Simulation summary

Sn4Ge7C (P3m1) by GGA-PBEsol => formation energy 0.37 eV per atom
Mn$_{5}$Sn (Cmmm, No. 65) by PET-OMat-S (machine-learned potential) => formation energy 0.07 eV per atom
CaHfPt$_{2}$Al (I$\bar{4}$m2, No. 119) by rev-vdW-DF2 (remark: doubtful: it includes the strain energy of another functional's geometry) => formation energy -0.97 eV per atom
Ti$_{2}$SnS$_{2}$Se$_{4}$ (P3m1, No. 156) by r2SCAN+D3(BJ)-ATM => formation energy -1.06 eV per atom
ordered Hg$_{0.6}$Zn$_{0.4}$Te (I$\bar{4}$m2, No. 119) by PET-OMAD-S+D3(BJ) (machine-learned potential) => formation energy -0.14 eV per atom
W$_{2}$GaC (P6$_{3}$/mmc, No. 194) by rSCAN (remark: doubtful: it includes the strain energy of another functional's geometry) => formation energy 0.04 eV per atom
ordered RbLiTe$_{0.5}$Se$_{0.5}$ (Imma, No. 74) by GGA-PBEsol => formation energy -1.12 eV per atom
InPS$_{2}$Se$_{2}$ (C2, No. 5) by PET-OMAD-S+D3(BJ) (machine-learned potential) => formation energy -0.33 eV per atom
Ti$_{2}$NiAl$_{3}$ (P3m1, No. 156) by HSE06 hybrid DFT => formation energy -0.23 eV per atom
Rb2LaBiTe4 (P2/m) by r2SCAN meta-GGA => formation energy -1.24 eV per atom
HfCr2SiC4 (P3m1) by r2SCAN+rVV10 => formation energy 0.19 eV per atom
Cs$_{2}$TeCl$_{2}$Br$_{4}$ (I4/mmm, No. 139) by GGA-PBEsol => formation energy -1.30 eV per atom
Pb7S2Se2Te3 (R-3m) by DFT-LDA (remark: doubtful: it includes the strain energy of another functional's geometry) => formation energy -0.45 eV per atom
La$_{2}$Sc$_{3}$P$_{4}$As (Imm2, No. 44) by r2SCAN meta-GGA => formation energy -1.61 eV per atom
VNi$_{5}$ (P$\bar{6}$2m, No. 189) by vdW-DF-cx => formation energy -0.16 eV per atom
NaCa2TaO5 (Immm) by HSE06 hybrid DFT => formation energy -2.81 eV per atom